Computed values

Calculations on outward diffusion of N at the Mo(111) surface (the most weakly bound atom of an adsorbed layer of 5.8 N atoms/nm² (3 per cell), with the others left on the surface, from its most stable site 2.15 to 4.3 Å deep to that up to 2.15 Å deep) with RPBE + harmonic transition-state theory on rescaled rev-vdW-DF2 geometries and vibrations (remark: not checked against measurements) yield a log₁₀ rate constant (s⁻¹) at 200 °C of 0.2, a log₁₀ rate constant (s⁻¹) at 300 °C of 2.4 and a log₁₀ rate constant (s⁻¹) at 400 °C of 4.0.

Calculations on the reaction Si-O + NH3 → Si-NH2 + H-O of one molecule with one Si-O bond in low-density a-SiO2 (attack at the Si of one SiO4 unit, 1.63 Å bond taken as typical, leaving O shared by 2 Si with a bridging angle of 127°) with transition-state theory on r2SCAN+rVV10 (remark: not checked against measurements; the glass is a bond-switching model; other bonds change too; may be several orders of magnitude too high; includes the molecule's move from another atom, where it may react more easily; no tunnelling or back reaction) yield a log10 rate coefficient (s⁻¹, molecule already at the bond, 25 °C) of -27.0.

Calculations on N diffusing outward at the Pt(111) surface (surface coverage of 10.6 N atoms per nm², 5 per supercell, most weakly adsorbed atom going from its most favorable site no deeper than 2.15 Å to its most favorable surface site, the rest left on the surface) with RPBE + harmonic transition-state theory on rescaled rev-vdW-DF2 geometries and vibrations (remark: not checked against measurements) yield a log₁₀ rate constant (s⁻¹) at 200 °C of -0.3, a log₁₀ rate constant (s⁻¹) at 300 °C of 2.0 and a log₁₀ rate constant (s⁻¹) at 400 °C of 3.7.

Calculations on Cl migration at Cu(100) (toward the bulk) (areal density 1.7 Cl nm⁻², inward hop from the lowest-energy on-surface site to the lowest-energy site between 2.15 and 4.3 Å deep) with RPBE + harmonic transition-state theory on rescaled rev-vdW-DF2 geometries and vibrations (remark: not checked against measurements; a lower route may have been missed; the saddle leads to a state with a displaced host atom) yield a log₁₀ rate constant (s⁻¹) at 200 °C of -47.4, a log₁₀ rate constant (s⁻¹) at 300 °C of -37.1 and a log₁₀ rate constant (s⁻¹) at 400 °C of -29.9.

With transition-state theory on r2SCAN-D4//PBE0-D3(BJ) with Lindemann falloff, we obtain for the gas-phase reaction CH3CH2NH2 → C2H4 + NH3 (remark: the same calculation in ωB97M-V missed its lab check on main-group rates) a log10 of the rate coefficient in s⁻¹ at 300 °C with N2 as bath gas at 100 Pa of -11.6.

Calculations on the reaction Se-Se + CH3OH → Se-OCH3 + H-Se of one molecule with one Se-Se bond in GeSe2 glass (at one 2.31 Å bond picked for a low product, with the attacked Se bonded to 1 Se and 1 Ge, and the leaving Se to 1 Se and 1 Ge at an angle of 108° to the bond) with transition-state theory on r2SCAN+rVV10 (remark: not checked against measurements; a learned potential made the glass; may be several orders of magnitude too high; the highest of 2 saddles; no tunnelling or back reaction) yield a log10 rate coefficient (s⁻¹, molecule already at the bond, 25 °C) of -28.1 and a common logarithm of the rate per bond in s⁻¹ at sorption equilibrium with 1 bar of gas at 25 °C of -28.5.

With r2SCAN+rVV10 + harmonic transition-state theory on rescaled rev-vdW-DF2 geometries and vibrations, we obtain for inward diffusion of N at the Al-terminated NiAl(100) surface (the most weakly bound atom of an adsorbed layer of 4.5 N atoms/nm² (3 per cell), with the others left on the surface, from its most stable site on the surface to that up to 2.15 Å deep) (remark: not checked against measurements) a log₁₀ rate constant (s⁻¹) at 200 °C of -9.8, a log₁₀ rate constant (s⁻¹) at 300 °C of -5.9 and a log₁₀ rate constant (s⁻¹) at 400 °C of -3.1.

Calculations on F diffusion into the Ni/Si-terminated NiSi(010) surface (axes b < a < c, the most weakly bound atom of an adsorbed layer of 5.2 F atoms/nm² (3 per cell), with the others left on the surface, from its most stable site on the surface to that up to 2.15 Å deep) with RPBE + harmonic transition-state theory on rescaled rev-vdW-DF2 geometries and vibrations (remark: not checked against measurements; rough, as the saddle is mainly a motion of other atoms; the saddle leads to a state with a displaced host atom) yield a log₁₀ rate constant (s⁻¹) at 200 °C of -30.4, a log₁₀ rate constant (s⁻¹) at 300 °C of -22.9 and a log₁₀ rate constant (s⁻¹) at 400 °C of -17.6.

Calculations on the reaction Si-N + H2 → Si-H + H-N of one molecule with one Si-N bond in a-SiCN:H with 21 at.% H (modeled as Si46N32C26H28) (at one Si–N bond (1.87 Å) chosen for its low-lying transition state, where the attacked Si has 3 N and 1 C neighbors and the leaving N has 3 Si, at 108° and 133° to the bond) with transition-state theory on r2SCAN+rVV10 (remark: not checked against measurements; the glass is a bond-switching model; this glass's gap and easiest reactions may be those of defects; no tunnelling or back reaction) yield a log10 rate coefficient (s⁻¹, molecule already at the bond, 400 °C) of 11.7, a common logarithm of the rate per bond in s⁻¹ at sorption equilibrium with 1 bar of gas at 400 °C of -3.0, a log10 rate coefficient (s⁻¹, molecule already at the bond, 900 °C) of 12.2 and a common logarithm of the rate per bond in s⁻¹ at sorption equilibrium with 1 bar of gas at 900 °C of 1.1.

With rev-vdW-DF2 + harmonic transition-state theory, we obtain for H diffusion away from the bulk at the Si-terminated ZrSi2(021) surface (axes c < a < b, the most weakly bound atom of an adsorbed layer of 9.8 H atoms/nm² (6 per cell), with the others left on the surface, from its most stable site 2.58 to 5.16 Å deep to that up to 2.58 Å deep, no tunneling) (remark: not checked against measurements) a log₁₀ rate constant (s⁻¹) at 200 °C of 10.6, a log₁₀ rate constant (s⁻¹) at 300 °C of 11.0 and a log₁₀ rate constant (s⁻¹) at 400 °C of 11.4.

Calculations on diffusion of N toward the bulk at the stepped Ru(10-15) surface (4.9 N/nm² (5/cell), weakest-bound adatom, surface → subsurface (≤ 2.15 Å deep), most stable site of each, rest on the surface) with rev-vdW-DF2 + harmonic transition-state theory (remark: not checked against measurements; a lower route may have been missed) yield a log₁₀ rate constant (s⁻¹) at 200 °C of -5.0, a log₁₀ rate constant (s⁻¹) at 300 °C of -1.8 and a log₁₀ rate constant (s⁻¹) at 400 °C of 0.4.

Calculations on O diffusion into the Al/Ru-terminated RuAl(110) surface (10.5 O/nm² (8/cell), weakest-bound adatom, surface → subsurface (≤ 2.15 Å deep), most stable site of each, rest on the surface) with r2SCAN+rVV10 + harmonic transition-state theory on rescaled rev-vdW-DF2 geometries and vibrations (remark: not checked against measurements; the slab may have a lower magnetic state; the saddle leads to a state with another adatom moved) yield a log₁₀ rate constant (s⁻¹) at 200 °C of -1.5, a log₁₀ rate constant (s⁻¹) at 300 °C of 1.0 and a log₁₀ rate constant (s⁻¹) at 400 °C of 2.8.

With RPBE + harmonic transition-state theory on rescaled rev-vdW-DF2 geometries and vibrations, we obtain for inward diffusion of B at the Mo/Si-terminated tetragonal MoSi2(110) surface (1.9 B atoms/nm², from its most stable site on the surface to that up to 2.15 Å deep) (remark: not checked against measurements; the highest saddle may be that of a move along the surface; the saddle leads to a state with a displaced host atom) a log₁₀ rate constant (s⁻¹) at 200 °C of 10.5, a log₁₀ rate constant (s⁻¹) at 300 °C of 10.9 and a log₁₀ rate constant (s⁻¹) at 400 °C of 11.3.

Calculations on O diffusion into the Si/Ti-terminated TiSi(210) surface (axes b < c < a, the most weakly bound atom of an adsorbed layer of 10.3 O atoms/nm² (10 per cell), with the others left on the surface, from its most stable site on the surface to that up to 2.15 Å deep) with r2SCAN+rVV10 + harmonic transition-state theory on rescaled rev-vdW-DF2 geometries and vibrations (remark: not checked against measurements) yield a log₁₀ rate constant (s⁻¹) at 200 °C of 4.2, a log₁₀ rate constant (s⁻¹) at 300 °C of 5.8 and a log₁₀ rate constant (s⁻¹) at 400 °C of 6.8.

Calculations on the reaction Si-CH3 + H2S → Si-SH + CH4 of one molecule with one Si-CH3 bond in low-k organosilicate glass (SiCOH) with a 1:3 CH3:Si ratio (Si30C10O55H30 supercell) (one bond selected for low E_TS, r = 1.84 Å, θ(Si–C–X) = 109°/111°/112°, nearest neighbors of attacked Si: 3 O and 1 C, of leaving C: 3 H and 1 Si) with transition-state theory on r2SCAN+rVV10 (remark: not checked against measurements; the glass is a bond-switching model; may be several orders of magnitude too high; no tunnelling or back reaction) yield a log10 rate coefficient (s⁻¹, molecule already at the bond, 25 °C) of -29.0 and a common logarithm of the rate per bond in s⁻¹ at sorption equilibrium with 1 bar of gas at 25 °C of -29.2.

Calculations on F diffusing outward at the Nb(110) surface (1.6 F/nm², subsurface (≤ 2.15 Å deep) → surface, most stable site of each) with RPBE + harmonic transition-state theory on rescaled rev-vdW-DF2 geometries and vibrations (remark: not checked against measurements) yield a log₁₀ rate constant (s⁻¹) at 200 °C of 10.2, a log₁₀ rate constant (s⁻¹) at 300 °C of 10.6 and a log₁₀ rate constant (s⁻¹) at 400 °C of 10.9.

With r2SCAN+rVV10 + harmonic transition-state theory on rescaled rev-vdW-DF2 geometries and vibrations, we obtain for inward diffusion of S at the Si-terminated NiSi2(111) surface (2.0 S atoms/nm², from its most stable site on the surface to that up to 2.58 Å deep) (remark: not checked against measurements; the saddle leads to a state with a displaced host atom) a log₁₀ rate constant (s⁻¹) at 200 °C of -36.4, a log₁₀ rate constant (s⁻¹) at 300 °C of -27.9 and a log₁₀ rate constant (s⁻¹) at 400 °C of -21.9.

With transition-state theory on r2SCAN+rVV10, we obtain for the reaction La-O + NH3 → La-NH2 + H-O of one molecule with one La-O bond in La2O3 glass (one representative bond of length 2.46 Å between the attacked La (bound to 7 O) and the departing O (bound to 4 La, at 104°, 106° and 135° to the bond)) (remark: not checked against measurements; a learned potential made the glass; other bonds change too; may be several orders of magnitude too high; the search is unsure in glasses with a metal; includes the molecule's move from another atom, where it may react more easily; the attacked bond doesn't fully break; no tunnelling or back reaction) a log10 rate coefficient (s⁻¹, molecule already at the bond, 25 °C) of -4.3.